{"compound": "ScAlN2", "space_group": "I41/amd", "system": "(001) surface, 8.4 Å film", "method": "DFT (PBEsol)", "γ_surf [J m⁻²]": 1.55}
{"compound": "rutile MoO2", "space_group": "P4_2/mnm, No. 136", "system": "(100) surface plane, 11.5 Å thick film", "method": "DFT (PBE)", "remark": "doubtful: it includes the strain energy of another functional's geometry", "γ_surf [J m⁻²]": 1.35}
{"compound": "cubic CaCl2", "space_group": "Fm-3m, No. 225", "system": "(110) surface plane, 9.4 Å thick film", "method": "DFT (PBEsol)", "γ_surf [J m⁻²]": 0.27}
{"compound": "GaAs", "system": "(110) surface plane, 10.2 Å thick film", "method": "PBE+D3(BJ)", "remark": "doubtful: it includes the strain energy of another functional's geometry", "γ_surf [J m⁻²]": 0.81, "experiment": "surface energy 0.86 J/m² (zinc-blende, (110) face)"}
{"compound": "trigonal NiPt2", "space_group": "P-3m1, No. 164", "system": "(0001) surface plane, 6.5 Å thick film", "method": "SevenNet-l3i5 (machine-learned potential)", "γ_surf [J m⁻²]": 1.06}
{"compound": "matlockite-type BaFI", "space_group": "P4/nmm, No. 129", "system": "(100) surface plane, 13.8 Å thick film", "method": "PET-MAD-S 1.6 (machine-learned potential)", "γ_surf [J m⁻²]": 0.39}
{"compound": "orthorhombic MoTa", "space_group": "Cmmm, No. 65", "system": "(100) surface plane, 6.4 Å thick film", "method": "PET-OMAD-S (machine-learned potential)", "γ_surf [J m⁻²]": 3.40}
{"compound": "rhombohedral ZnCaO2", "space_group": "R-3m, No. 166", "system": "(11-20) surface plane, 6.4 Å thick film", "method": "PET-MAD-S 1.6 (machine-learned potential)", "γ_surf [J m⁻²]": 1.37}
{"compound": "rhombohedral ordered In0.5Ga0.5As0.5Sb0.5", "space_group": "R3m, No. 160", "system": "(11-20) surface plane, 8.5 Å thick film", "method": "r2SCAN+SOC", "remark": "doubtful: it includes the strain energy of another functional's geometry", "γ_surf [J m⁻²]": 0.35}
{"compound": "hexagonal FeGe", "space_group": "P6/mmm, No. 191", "system": "(10-10) surface plane, 10.0 Å thick film", "method": "DFT (PBE)", "γ_surf [J m⁻²]": 1.45}
{"compound": "tetragonal HfTi2CN2", "space_group": "I4/mmm, No. 139", "system": "(110) surface plane, 6.6 Å thick film", "method": "revPBE", "remark": "doubtful: it includes the strain energy of another functional's geometry", "γ_surf [J m⁻²]": 1.17}
{"compound": "tetragonal NiLaBP", "space_group": "P4/nmm, No. 129", "system": "(100) surface plane, 6.0 Å thick film", "method": "r2SCAN meta-GGA", "γ_surf [J m⁻²]": 1.28}
{"compound": "C54 TiGe2", "space_group": "Fddd, No. 70", "system": "(100) surface plane, 6.3 Å thick film", "method": "optB88-vdW", "remark": "doubtful: it includes the strain energy of another functional's geometry", "γ_surf [J m⁻²]": 1.51}
{"compound": "Ti5VC6", "space_group": "C2/m", "system": "(010) surface, 4.5 Å film", "method": "PET-OMat-S (machine-learned potential)", "γ_surf [J m⁻²]": 3.45}
{"compound": "Nb2V2CN3", "space_group": "Imm2", "system": "(100) surface, 4.3 Å film", "method": "DFT (PBEsol)", "γ_surf [J m⁻²]": 3.19}
{"compound": "tetragonal InZn2LaAs", "space_group": "P4/nmm, No. 129", "system": "(100) surface plane, 4.7 Å thick film", "method": "DFT (PBE)", "γ_surf [J m⁻²]": 0.51}